Calculated properties

Cu3O5Sr2 in #71 was studied in r²SCAN-L, where its D(E) averaged from about 0.2 eV below to about 0.2 eV above E_F equals 0.442 states/eV per atom.
Cd2IrSr2 in #12 was studied in DFT (r2SCAN), where its density ρ equals 6.909 g cm⁻³, its mean NN distance equals 2.902 Å, its length of lattice vector a equals 11.56 Å, its b lattice parameter equals 4.401 Å, its c lattice constant equals 12.06 Å and its angle β between the conventional lattice vectors a and c equals 111.9 degrees.
MnPd4 in #2 was studied in SCAN+rVV10 (remark: doubtful: it includes the strain energy of another functional's geometry), where its formation energy per atom equals -0.3 eV atom⁻¹.
K2AlF6 in P-3m1 (at 15 GPa) was studied in PET-MAD-S 1.6 (machine-learned potential), where its elastic stiffness constant C44 equals 43.60 GPa, its VRH Poisson's ratio equals 0.337, its speed of sound (longitudinal, polycrystalline) equals 6.561 km/s, its S-wave velocity of the polycrystalline material equals 3.253 km/s and its Debye temperature from elastic constants equals 490.3 K.
Within PET-OMAD-S+D3(BJ) (machine-learned potential), Au2GeHgS2Te2 in #5 is found to have an average volume per atom of 24 Å^3/atom.
ordered Hf2.5Zr0.5O in #5 was studied in DFT (r2SCAN), where its length of lattice vector a equals 9.679 Å, its b lattice parameter equals 5.560 Å, its c lattice constant equals 6.023 Å, its density ρ equals 12.29 g cm⁻³, its mean NN distance equals 2.236 Å and its angle β between the conventional lattice vectors a and c equals 122.1 degrees.
Within PET-OMat-S (machine-learned potential), Ni7Pt in #187 is found to have an elastic stiffness constant C44 of 51.67 GPa, a VRH Poisson's ratio of 0.339, a speed of sound (longitudinal, polycrystalline) of 5.264 km/s, a S-wave velocity of the polycrystalline material of 2.600 km/s and a Debye temperature from elastic constants of 384.7 K.
Within PBE0-1/3, AlCuTe2 in #84 is found to have a theoretical electronic band gap of 3.8 eV. In experiments on AlCuTe2 (I-42d), the band gap is 2.06 eV.
Within LAK, Al6Cu3Rh in #156 (remark: doubtful: the cell isn't fully relaxed) is found to have a formation energy per atom of -0.4 eV atom⁻¹.
Au2CuMg3Y3 in #189 ((11-20) biaxial strain, ε = -1.2%) was studied in DFT (PBEsol), where its D(E) averaged from about 0.2 eV below to about 0.2 eV above E_F equals 0.773 states/eV per atom, its strain energy per atom equals 1.981 meV atom⁻¹ and its mean in-plane stress (negative in compression) equals -1.281 GPa.
Sr3MoO6 in P21/c was studied in DFT (r2SCAN), where its shortest O nearest-neighbour distance equals 1.924 Å and its longest O–neighbour distance in the first coordination sphere equals 1.943 Å.
Ag3CuSe2 in #72 was studied in DFT (r2SCAN), where its CBM effective mass equals 0.22 mₑ.
Cr4MgMo in #216 was studied in PET-OMat-S (machine-learned potential), where its lowest zone-centre optic mode frequency (negative when imaginary) equals 184.3 1/cm.
Ag2GeO4Pb in #23 (P = 8 GPa) was studied in DFT (r2SCAN), where its CBM effective mass equals 0.71 mₑ.
SnSSe in P63mc (+1% biaxial strain in the (0001) plane) was studied in DFT-LDA, where its average volume per atom equals 24 Å^3/atom.
Within RS-DDH, C6H9InF3NO in #14 is found to have a theoretical electronic band gap of 6.6 eV.